Computed values

compound, system, method, result
Ni + Ta system (two neutral atoms in free space), "most stable electronic state found, plus sign indicates excess positive charge on the Ta side", scalar-relativistic r2SCAN, μ at 0.8 Å separation 2.68 D; μ at 0.9 Å separation 2.74 D; μ at 1 Å separation 2.65 D; μ at 1.1 Å separation 2.52 D; μ at 1.2 Å separation 2.46 D; μ at 1.3 Å separation 1.22 D
gaseous ZnCl(NHEt), -, PBE0-D3(BJ), "dipole moment 2.63 D; HOMO energy, E_HOMO -6.53 eV; theoretical HOMO/LUMO gap, ΔEH-L 5.72 eV; zero-point energy (ZPE) 218.2 kJ/mol; entropy at 298 K and standard pressure 367 J/(mol K); harmonic frequency of the strongest IR band 2984 cm⁻¹"